formula & case & functional & remark & Br character of the CBM [%] & E$_{c}$(minority spin) − E$_{c}$(majority spin) [eV] \\
\hline
Br-doped 2H-MoTe$_{2}$ (P63/mmc) with 2.08% of Te sites substituted (5.4×10²⁰ cm⁻³) & bulk van der Waals crystal, ordered neutral dopants, lattice fixed at undoped-host r2SCAN+rVV10 values, m (Cs) site, without spin-orbit coupling & TASK on r2SCAN+rVV10 geometries & not checked against measurements; another form is close in energy, and other methods may prefer it & 1.1 & 0.040 \\